Simulation summary

Within r²SCAN+rVV10, BiBa6Te2I3 (C2/m) is found to have an elastic tensor component C46 of 11.9 GPa.
Within r²SCAN, YMgRhIn3 (Pmma) is found to have an elastic tensor component C44 of 53.4 GPa, an elastic tensor component C55 of 44.6 GPa and an elastic tensor component C66 of 61.9 GPa.
Within r²SCAN+rVV10, ZnCuAgGeTe4 (I-4) is found to have an elastic tensor component C11 of 70.3 GPa, an elastic tensor component C12 of 43.5 GPa, an elastic tensor component C13 of 44.6 GPa, an elastic tensor component C33 of 69.2 GPa, an elastic tensor component C44 of 28.3 GPa and an elastic tensor component C66 of 26.2 GPa.
Within r²SCAN, La4N2S3 (C2/c) is found to have an elastic tensor component C46 of -10.7 GPa.
AgTeO3 (P2_1/c) was studied in r²SCAN, where its elastic tensor component C44 equals 37.1 GPa, its elastic tensor component C55 equals 30.1 GPa, its elastic tensor component C66 equals 15.5 GPa, its elastic tensor component C15 equals -6.1 GPa, its elastic tensor component C25 equals 5.4 GPa and its elastic tensor component C35 equals -6.7 GPa.
Al2GaBa2 (C2/m) was studied in r²SCAN, where its elastic tensor component C11 equals 54.6 GPa, its elastic tensor component C12 equals 16.7 GPa, its elastic tensor component C13 equals 19.2 GPa, its elastic tensor component C22 equals 60.4 GPa, its elastic tensor component C23 equals 14.1 GPa and its elastic tensor component C33 equals 62.0 GPa.
In4Ag2La3 (C2/m) was studied in r²SCAN, where its elastic tensor component C11 equals 106 GPa, its elastic tensor component C12 equals 45.0 GPa, its elastic tensor component C13 equals 30.8 GPa, its elastic tensor component C22 equals 117 GPa, its elastic tensor component C23 equals 38.2 GPa and its elastic tensor component C33 equals 98.4 GPa.
Within r²SCAN+rVV10, BiAgY4S8 (R3m) is found to have an elastic tensor component C11 of 89.9 GPa, an elastic tensor component C12 of 49.7 GPa, an elastic tensor component C13 of 48.9 GPa, an elastic tensor component C33 of 98.0 GPa, an elastic tensor component C44 of 13.6 GPa and an elastic tensor component C14 of 4.3 GPa.
Within r²SCAN, Ga2RhMg (P2_1/c) is found to have an elastic tensor component C11 of 156 GPa, an elastic tensor component C12 of 78.3 GPa, an elastic tensor component C13 of 64.9 GPa, an elastic tensor component C22 of 156 GPa, an elastic tensor component C23 of 82.1 GPa and an elastic tensor component C33 of 187 GPa.
Zr6P2S (C2/m) was studied in r²SCAN, where its elastic tensor component C11 equals 156 GPa, its elastic tensor component C12 equals 117 GPa, its elastic tensor component C13 equals 88.6 GPa, its elastic tensor component C22 equals 218 GPa, its elastic tensor component C23 equals 89.1 GPa and its elastic tensor component C33 equals 236 GPa.
Within r²SCAN, Ni4La3Ge2Si2 (Immm) is found to have an elastic tensor component C11 of 150 GPa, an elastic tensor component C12 of 69.9 GPa, an elastic tensor component C13 of 76.1 GPa, an elastic tensor component C22 of 175 GPa, an elastic tensor component C23 of 85.0 GPa and an elastic tensor component C33 of 176 GPa.
IrZrSi (Pnma) was studied in r²SCAN, where its elastic tensor component C11 equals 350 GPa, its elastic tensor component C12 equals 142 GPa, its elastic tensor component C13 equals 139 GPa, its elastic tensor component C22 equals 336 GPa, its elastic tensor component C23 equals 158 GPa and its elastic tensor component C33 equals 379 GPa.